First-principles data

BiSbSe3, two-dimensional structure, +1% uniaxial strain along the shortest lattice vector by DFT-LDA => strain-induced change in total energy 0.619 meV per atom, in-plane uniaxial stress (+ tensile, − compressive) 0.665 N/m
FeSi-type OsSi (P2_13) by HSE06@PBE => calculated min. direct gap 0.996 eV; vs experiment: band gap = 0.34 eV (cubic FeSi type, 300 K)